Computed values

YMnC2 (P63/mmc) by DFT-r2SCAN => C–C nearest-neighbor distance 1.46 angstrom, minimum Mn–C interatomic distance 2.14 angstrom, minimum Y–C interatomic distance 2.58 angstrom
tetragonal Ba2Ca2Zn (I4/mmm, tetragonal) by DFT-r2SCAN => minimum Ba–Zn interatomic distance 3.48 angstrom, Ca–Ca nearest-neighbor distance 3.93 angstrom
AuPF6 (Fm-3m) by DFT-r2SCAN => minimum P–F interatomic distance 1.62 angstrom, minimum Au–F interatomic distance 2.51 angstrom
La3YS4 (C2/m) by DFT-r2SCAN => minimum Y–S interatomic distance 2.79 angstrom, minimum La–S interatomic distance 2.92 angstrom
cubic CaPt2In3 (Pn-3m, cubic) by DFT-r2SCAN => minimum Ca–Pt interatomic distance 2.83 angstrom, minimum Pt–In interatomic distance 2.83 angstrom
hexagonal Hf5NiSn3 (P63/mcm, hexagonal) by DFT-r2SCAN => minimum Hf–Ni interatomic distance 2.59 angstrom, Hf–Hf nearest-neighbor distance 2.89 angstrom, minimum Hf–Sn interatomic distance 2.95 angstrom
orthorhombic CsAuGa2 (Cmcm, orthorhombic) by DFT-r2SCAN => minimum Au–Ga interatomic distance 2.63 angstrom, minimum Cs–Au interatomic distance 3.71 angstrom
monoclinic C7H13NO8 (P21, monoclinic) by r2SCAN+rVV10 => minimum H–O interatomic distance 0.97 angstrom, minimum H–N interatomic distance 1.03 angstrom, minimum C–H interatomic distance 1.09 angstrom, minimum C–O interatomic distance 1.22 angstrom
tetragonal YPd4In8 (I4/mmm, tetragonal) by DFT-r2SCAN => minimum Pd–In interatomic distance 2.80 angstrom, minimum Y–In interatomic distance 3.20 angstrom
orthorhombic TlGaSb2O8 (Cmmm, orthorhombic) by DFT-r2SCAN => minimum Ga–O interatomic distance 1.94 angstrom, minimum Sb–O interatomic distance 1.96 angstrom, minimum Tl–O interatomic distance 2.17 angstrom
Ni8Zn2In (C2/m) by DFT-r2SCAN => Ni–Ni nearest-neighbor distance 2.39 angstrom, minimum Ni–Zn interatomic distance 2.47 angstrom, minimum Ni–In interatomic distance 2.57 angstrom
cubic K2CaVF6 (Fm-3m, cubic) by r2SCAN+U => minimum V–F interatomic distance 2.07 angstrom, minimum Ca–F interatomic distance 2.20 angstrom, minimum K–F interatomic distance 3.02 angstrom
hexagonal LaAmCl6 (P-6, hexagonal) by r2SCAN+rVV10 => minimum Am–Cl interatomic distance 2.90 angstrom, minimum La–Cl interatomic distance 2.93 angstrom
Y2MgRu5B2 (P4/mbm) by DFT-r2SCAN => minimum Ru–B interatomic distance 2.21 angstrom, minimum Y–B interatomic distance 2.73 angstrom, minimum Mg–Ru interatomic distance 2.74 angstrom
Sr2InGaO5 (Cmc21) by DFT-r2SCAN => minimum Ga–O interatomic distance 1.84 angstrom, minimum In–O interatomic distance 2.17 angstrom, minimum Sr–O interatomic distance 2.49 angstrom
CuMn2SnCl8 (P2/m) by r2SCAN+U => minimum Cu–Cl interatomic distance 2.36 angstrom, minimum Mn–Cl interatomic distance 2.49 angstrom, minimum Sn–Cl interatomic distance 2.75 angstrom
tetragonal Ti4MoNi (P4/mmm, tetragonal) by DFT-r2SCAN => minimum Ti–Ni interatomic distance 2.64 angstrom, minimum Ti–Mo interatomic distance 2.68 angstrom
orthorhombic CsSeCN (Pnma, orthorhombic) by r2SCAN+rVV10 => minimum C–N interatomic distance 1.18 angstrom, minimum C–Se interatomic distance 1.79 angstrom, minimum Cs–N interatomic distance 3.16 angstrom
tetragonal Sr2Mg5Si3 (P4mm, tetragonal) by DFT-r2SCAN => Si–Si nearest-neighbor distance 2.42 angstrom, minimum Mg–Si interatomic distance 2.67 angstrom, minimum Sr–Si interatomic distance 3.40 angstrom
orthorhombic RbCuAm2S4 (Cmcm, orthorhombic) by DFT-r2SCAN => minimum Cu–S interatomic distance 2.30 angstrom, minimum Am–S interatomic distance 2.76 angstrom, minimum Rb–S interatomic distance 3.28 angstrom
monoclinic LaAs3S6 (P21/m, monoclinic) by r2SCAN+rVV10 => minimum As–S interatomic distance 2.25 angstrom, minimum La–S interatomic distance 2.89 angstrom
La2Pd3 (Cmce) by DFT-r2SCAN => Pd–Pd nearest-neighbor distance 2.76 angstrom, minimum La–Pd interatomic distance 2.98 angstrom
Zr6Al2S (P21/c) by DFT-r2SCAN => minimum Zr–S interatomic distance 2.52 angstrom, minimum Zr–Al interatomic distance 2.81 angstrom
monoclinic KTlAgF6 (C2, monoclinic) by DFT-r2SCAN => minimum Tl–F interatomic distance 2.11 angstrom, minimum Ag–F interatomic distance 2.12 angstrom, minimum K–F interatomic distance 2.63 angstrom